Computed values

We ran TM on Pt8W3Mo (C2/m) (remark: doubtful: it includes the strain energy of another functional's geometry) and found that its energy of mixing ΔE_mix (reference states: WPt2 and MoPt2, both in space group Immm) is -0.923 meV atom⁻¹.